DFT results

Calculations on the reaction (O)2Sn(NMe2)2* + H2O → (O)2Sn(NMe2)(OH)* + HNMe2 (co-reactant's ligand exchange; following O-H* + Sn(NMe2)4 → O-Sn(NMe2)3* + HNMe2 and then O-H* + O-Sn(NMe2)3* → (O)2Sn(NMe2)2* + HNMe2; the grafted Sn is bonded to two O of the surface) on amorphous SiO2 surface with 4.1 OH groups per square nanometer (1.45 nm² cell) with transition-state theory on rev-vdW-DF2//r2SCAN+rVV10 (remark: r2SCAN+rVV10 missed its lab check on barriers; one patch of a glass that a learned potential made; the products lie above the transition state) yield a log10 of the rate constant (s⁻¹) for reaction from the adsorbed state at 300 °C of 9.7 and a log10 of the rate constant (s⁻¹) for reaction from the adsorbed state at 400 °C of 10.2.